formula, symmetry, method, formation enthalpy [eV/atom]
trigonal Ho2O2Se, P-3m1, DFT-PBE, -3.12
cubic Cl5Rb3Zn, Fm-3m, r2SCAN+rVV10, -1.98
trigonal NTe2Zr2, P-3m1, vdW-DF-cx, -1.21
trigonal Li13N4Ni2, P3m1, DFT-r2SCAN, -0.34
hexagonal AgSbYb, P6_3mc, DFT-r2SCAN, -0.77
hexagonal Cr2O7Tl6, P-6, DFT-r2SCAN, -1.18
orthorhombic strontium mononitride, Immm, DFT-r2SCAN, -0.52
Ra4TiSi3O12, P1, DFT-HSE06, -3.04
Sc3Ta5V16, P-43m, DFT-r2SCAN, 0.07
TiMoBr2Cl4, C2, r2SCAN+U+rVV10, -1.45
trigonal Br6LiMnRu, P312, r2SCAN+U+rVV10, -0.95
trigonal Cl3MgTeTi, P3m1, r2SCAN+U+rVV10, -1.66
triclinic MgSO3·5H2O, P1, r2SCAN+rVV10, -1.32
rhombohedral C2MnNa2O6, R-3, r2SCAN+U, -1.91
monoclinic B4O5S, C2, DFT-PBE, -2.03
tetragonal IrSn3Sr, I4mm, DFT-PBE, -0.47